{"formula": "initially clean Cu(100) with 7.9 Cl atoms added per nm²", "case": "recoil ejection of CuCl from the surface, single trajectory, E_recoil = 6.533 eV, whole-group kick of CuCl (shared ligands counted) outward along the normal, 8 Cu-Cu + 1 Cu-Cl + 3 Cl-Cu anchoring bonds, Cu depth 1.66 Å below the highest atom, 1.01 nm² cell at 0 K", "xc": "r2SCAN molecular dynamics", "rise of the CuCl (at 129.41 fs) [Å]": 3.55, "rise of the CuCl (at 154.88 fs) [Å]": 4.06, "rise of the CuCl (at 179.69 fs) [Å]": 4.51, "rise of the CuCl (at 212.71 fs) [Å]": 5.00, "rise of the CuCl (at 257.17 fs) [Å]": 5.54}